Simulation summary

According to rev-vdW-DF2, the reaction CH3NCH* → CH3N* + CH* on Si-terminated CoSi2(111) precovered with 13.5 Si per nm² (1.12 nm² cell) (remark: not checked against measurements; the surface itself rearranges) has a reaction energy (each species adsorbed separately) of -0.80 eV. According to PBE0-D3(BJ)//ωB97X-D3(BJ), the gas-phase ion-pair formation e⁻ + TMDSO → (CH3)2SiHOSiH(CH2)CH3⁺ (rearranged) + H⁻ + e⁻ (parent molecule: 1,1,3,3-tetramethyldisiloxane) (remark: not checked against measurements) has a thermochemical threshold energy at 0 K of 9.09 eV. According to r²SCAN+rVV10, a shorted capacitor of tetragonal (P4mm) BaTiO3 (001) between VN(001) electrodes (17 cation planes thick, ending in TiO2, rock-salt VN strained to fit the film, abrupt single-domain model, planes counted from the interface that the polarization points away from) (remark: not checked against measurements) has an out-of-plane polar cation-anion offset in cation plane 7 of 0.14 Å, an out-of-plane polar cation-anion offset in cation plane 8 of 0.12 Å, an out-of-plane polar cation-anion offset in cation plane 9 of 0.13 Å, an out-of-plane polar cation-anion offset in cation plane 10 of 0.11 Å, an out-of-plane polar cation-anion offset in cation plane 11 of 0.13 Å and an out-of-plane polar cation-anion offset in cation plane 12 of 0.10 Å. At the optB88-vdW//r²SCAN+rVV10 level, the reaction [C4H7O]* + Mo(cht)(CO)3 → [C4H7O]Mo(cht)(CO)2* + CO (Mo(cht)(CO)3 = tricarbonyl(cycloheptatriene)molybdenum) at a full inhibitor layer of butanal (bound by butanal → C4H7O* + ½ H2; 5.6 per nm²), less one molecule per cell, on clean TiN (100) facet (1.78 nm² cell) (remark: not checked against measurements; a spectator ligand has slipped on or left its metal; from a constrained structure, not a true saddle) shows a transition-state energy (relative to the separated reactants) of 1.12 eV and an activation barrier (from the adsorbed state) of 1.95 eV. At the DFT-PBEsol level, Zn on In's site in wurtzite InN [P63mc] (charge -1) (remark: the host's gap nearly or wholly closes in this functional) shows a stretching force constant between Zn and N (the 4 nearest N) of 3.2 eV/Å². According to r²SCAN+rVV10//rev-vdW-DF2, the reaction HCl* → Cl* + H* on Al/Sc-terminated Al3Sc(111) precovered with 8.6 Cl per nm² (1.16 nm² cell) (remark: not checked against measurements) has a reaction energy (each species adsorbed separately) of -1.60 eV. According to r²SCAN-D4//ωB97X-D3(BJ), the gas-phase reaction Ru(dmbd)(CO)2 + Si(NH2)(OSiH3)3 → RuH(NHSi(OSiH3)3)(dmbd)(CO)2 (second reactant: a molecular model of an amino group on oxide; surface modeled: silicon oxynitride; dmbd: 2,3-dimethylbutadiene) (remark: not checked against measurements) has a reaction enthalpy at 298 K of 20.2 kJ/mol. According to RPBE on rescaled PBEsol geometries, the (331) surface of NiSi2 (fluorite structure, unreconstructed, terrace ending in a whole Si-Ni-Si layer, vicinal to (111), second lowest-energy edge termination in PBEsol at midway chemical potentials, whose least coordinated atom is Ni with 4 neighbours, with 1 fewer Si atom per period than the crystal and its terraces would have) (remark: not checked against measurements) has a surface energy (chemical potentials midway between the pure elements' limits) of 1.07 J/m2. At the DD-PBE0 + transition-state theory with r²SCAN prefactors level, amorphous In$_2$O$_3$ containing an H_i defect (180-atom sample no. 7) (remark: a learned potential made the glass; the activation energy is too high, to judge by measurements) shows a log10 of the defect's diffusivity in cm²/s (charge +1, at 100 °C) of -18.3, a log10 of the defect's diffusivity in cm²/s (charge +1, at 200 °C) of -14.7, a log10 of the defect's diffusivity in cm²/s (charge +1, at 300 °C) of -12.4 and a log10 of the defect's diffusivity in cm²/s (charge +1, at 400 °C) of -10.9. At the DFT-r2SCAN level, a Zn atom (bonded to 5 O at 1.95 to 2.30 Å) in amorphous Ga-Zn oxide (Ga:Zn = 1:5) (defect-free, quenched sample 2) (remark: such values missed their lab check; a learned potential made the glass) shows a quadrupole coupling C_Q of ⁶⁷Zn of 16.6 MHz and a field-gradient asymmetry η of 0.51. According to CCSD(T)//ωB97X-D3(BJ), the gas-phase dissociative ionization e⁻ + SiF2(SMe) → SiF(SMe)⁺ + F + 2 e⁻ (remark: not checked against measurements) has a thermochemical threshold energy at 0 K of 13.66 eV. According to ωB97M-V//ωB97X-D3(BJ), the gas-phase dissociation IrMeF → IrMe + F (remark: not checked against measurements; a ground state's spin is unsure) has a bond dissociation energy at 0 K of 4.08 eV. According to optB88-vdW//r²SCAN+rVV10, the reaction aniline → C6H6N* + H* (by C-H scission) on clean TiSi$_2$(001) with the C54 structure (1.57 nm² cell) (remark: not checked against measurements; the slab has a lower form) has a reaction energy (from the separated reactants to the adsorbed products) of -1.32 eV. At the DFT-r2SCAN level, diffusion of Si-site Te via Si vacancies in 4H-SiC [P6$_3$mc, #186] (path: the lowest for long-range travel within one plane, charge -2) (remark: not checked against measurements) shows a migration barrier of 4.33 eV, a migration volume (positive if pressure raises the barrier) of 5.4 Å³, a slope of the migration barrier with tensile biaxial strain in the (001) plane of -209 meV/%, a slope of the migration barrier with tensile strain under uniaxial stress along [100] (minimum over orientations) of -137 meV/% and a slope of the migration barrier with tensile strain under uniaxial stress along [100] (maximum over orientations) of -10 meV/%. According to optB88-vdW//rev-vdW-DF2, the splitting of surface-bound MoO(N(CH$_3$)$_2$) into surface-bound MoO and N(CH$_3$)$_2$ fragments on the (111) face of molybdenum (remark: this method puts whole depositions too far uphill) has a reaction energy (each species adsorbed separately) of 0.32 eV. At the DD-r²SCAN level, a $\mathrm{Hf_{i}}$ center in Si (net spin 2 μB at charge +2 and 3 μB at charge +1) (remark: the spin is unsure) shows a transition level above valence band (+2/+1) of 0.29 eV and a transition level below conduction band (+2/+1) of 0.86 eV. Experimentally, Si (Fd-3m) has a defect level above the valence band of 0.32 eV (single crystal, for Hf, double donor, interstitial, DLTS). At the DFT-HSE06 level, an As dangling bond (backed by one Al, one Ga and one In) with added Cl near the interface of Al2O3 on As-terminated In0.5Ga0.5As(001) (0.8 Å into the In0.5Ga0.5As from interface 2, the lower As-terminated (001) face of In0.5Ga0.5As against Al2O3) (remark: one site in one model; the site was built around H, so may be tight; a lower structure may be missing; the passivant doesn't stay bonded at the defect; the defect moves or rebonds away from this site; not checked against measurements) shows a binding energy (positive if bound) relative to a free Cl atom (charge -1 before and after) of 2.65 eV. At the ωB97M-V/SMD//B3LYP-D4 level, HF-induced Si–H bond breaking in the silicon model cluster Si(SiH$_3$)$_2$(OH)–H in water (3 further explicit waters, etchant at 1 mol/L, associative path) (remark: this method missed its lab check) shows a Gibbs energy barrier at 25 °C (largest rise from the reactants or any minimum reached first) of 65.5 kJ/mol, a log10 of the Eyring rate per bond in s⁻¹ (25 °C, 1 mol/L of etchant) of 1.3 and a log10 of the second-order Eyring rate constant per bond in L mol⁻¹ s⁻¹ (25 °C, dilute limit) of 1.3. According to LDA on r²SCAN+rVV10 geometries, an M-phase (P21/c) ZrO$_2$ (001) film with 2 layers of metal ions and vacuum on both sides (with 2 × (O replaced by 2 F) on each face per 27 Å² cell) (remark: not checked against measurements) has a surface energy (mean of both faces, relative to the crystal and free HF and H2O at 0 K) of -1.05 J/m2, an energy relative to the bulk monoclinic (P21/c) phase and free HF and H2O at 0 K of -880.8 meV per cation, an energy change from the bare film (per O replaced by 2 F, taking up HF and giving off H2O, negative if favorable) of -2.548 eV and a magnitude of the difference between its faces' vacuum levels of 0.00 eV. At the rev-vdW-DF2 level, the reaction Ta(NH)F2* → TaNF2* + H* on N-terminated ε-TaN(10-11) shows a N-H distance in the transition state (breaking bond) of 1.38 Å, a magnitude of the transition state's imaginary frequency (rigid slab) of 1417 cm-1, a net Bader charge on the adsorbate in the transition state of -0.57 e and a zero-point correction to the forward barrier of -0.18 eV. According to PBE0-D3(BJ)/SMD//B3LYP-D4, the aqueous cleavage of the Mo-O bond of MoO2(OH)-OMoO2OH (a cluster model of MoO3) by HF2⁻ with NH4⁺ (3 further explicit waters, etchant at 1 mol/L, its parts already together, a path on which the metal first binds the new group) (remark: this method missed its lab check; in ωB97M-V/SMD it lies below a neighboring minimum, so is no barrier from that side; includes the metal's uptake of water; the metal may hold too few waters; forms with a further bridge, which can be much lower, were left out) has a Gibbs energy of the second transition state relative to the separated reactants (Mo-O breaks and 2 H transfers, 25 °C) of 1.0 kJ/mol. According to DFT-PBEsol, the solute Cd on the (111) surface of Ni [Fm-3m] (unreconstructed, with the A step (close-packed, with a square microfacet), on the vicinal (557) surface with terraces 12.0 Å wide, one Cd per 7.3 Å of step, with Cd attached to the step as an adatom) (remark: converged only to about 0.04 eV) has a change in the work function from the clean surface's of -0.28 eV. According to rev-vdW-DF2 on r²SCAN+rVV10 geometries, one H2O molecule in fluorosilicate glass (SiOF) with 7% F (modelled as Si36F8O68) (at one cell's lowest site, centred 2.54 Å from the nearest atom of the undisturbed glass, closest contact H to F 2.00 Å) (remark: not checked against measurements; the glass is a bond-switching model) has a solution energy (from the free gas, negative if bound) of -0.39 eV. At the DFT (LDA) level, rutile TiO$_2$ with 1 Ti replaced by Lu and 1 O by F in a supercell of 8 formula units (lowest arrangement found, stress-free, space group Imm2, the ideal rutile cell's axes a ≤ b) (remark: not checked against measurements; undoped rutile TiO2 comes out much too soft; includes local shifts around the defects) shows a mean polar displacement of Ti along a of 0.029 Å, a mean polar displacement of Ti along b of 0.029 Å, a mean polar displacement of Ti along c of 0.000 Å and an ionic polarization from formal charges of 6.3 μC/cm².